Calculated properties

At the r²SCAN level, hexagonal La3MgAlS7 (No. 173) shows a magnetization M of 0.00 μB per atom.
At the GGA-PBE level, rhombohedral PdO2 (No. 166) shows a magnetization M of 0.00 μB per atom.
According to r²SCAN, tetragonal Cs2CaHfO4 (No. 82) has a magnetization M of 0.00 μB per atom.
According to r²SCAN, KSr3Cu4 (P-6m2) has a magnetization M of 0.00 μB per atom.
At the r²SCAN level, rhombohedral MgSn(BO3)2 (No. 148) shows a magnetization M of 0.00 μB per atom.
At the vdW-DF3-opt2 level, tetragonal Na2Li4S3 (No. 139) shows a magnetization M of 0.00 μB per atom.
According to GGA-PBEsol, tetragonal Zr2Co (No. 140) has a magnetization M of 0.00 μB per atom.
According to r2SCAN+rVV10, rhombohedral Ge3Te2I2 (No. 166) has a magnetization M of 0.00 μB per atom.
At the r²SCAN level, tetragonal CaNiPH (No. 129) shows a magnetization M of 0.00 μB per atom.
At the r2SCAN+rVV10 level, hexagonal BaPdSb (No. 187) shows a magnetization M of 0.00 μB per atom.
At the r²SCAN level, cubic Sn6SiO8 (No. 216) shows a magnetization M of 0.00 μB per atom.
According to r2SCAN+rVV10, orthorhombic Be4Si2O7(OH)2 (No. 36) has a magnetization M of 0.00 μB per atom.
At the r²SCAN level, K2LiVO4 (P21/m) shows a magnetization M of 0.00 μB per atom.
According to r²SCAN, PdAgPb4 (I422) has a magnetization M of 0.00 μB per atom.
According to r²SCAN, monoclinic Sr4Pt4GeP3 (No. 4) has a magnetization M of 0.00 μB per atom.
At the LAK level, hexagonal LiSnP (No. 186) shows a magnetization M of 0.00 μB per atom.
According to r²SCAN, cubic ordered Ta0.25Nb0.75 (No. 225) has a magnetization M of 0.00 μB per atom.
According to r²SCAN, Sr3(BO3)P (P63/mmc) has a magnetization M of 0.00 μB per atom.
According to r2SCAN+rVV10, tetragonal SmAuSb2 (No. 129) (remark: 4f moments left out) has a magnetization M of 0.00 μB per atom.
According to r²SCAN, LaNiAsN (P4/nmm) has a magnetization M of 0.00 μB per atom.
According to r²SCAN, orthorhombic ThGe2As4 (No. 66) has a magnetization M of 0.00 μB per atom.
According to HSE06+D3, trigonal In2Se3 (No. 164) has a magnetization M of 0.00 μB per atom.
According to r²SCAN, tetragonal CaYbF4 (No. 129) has a magnetization M of 0.00 μB per atom.
At the r²SCAN level, YCu2Sn2 (P4/nmm) shows a magnetization M of 0.00 μB per atom.